{"formula": "cubic BAs", "sg": "F-43m", "case": "nearest-neighbor As_B–Be_B pair, charge +1, atom: Be with 4 As at 2.12 to 2.13 Å, part of the defect", "xc": "r²SCAN ΔSCF", "remark": "such values missed their lab check, which had only other elements; one k-point can split like atoms by about 0.3 eV; functionals differ on Be's initial-state shifts", "initial-state Be 1s binding-energy shift with respect to the Be_B defect with charge -1 [eV]": 0.91, "final-state screening term in ΔEB(Be 1s) relative to Be_B(q = -1) [eV]": 0.00}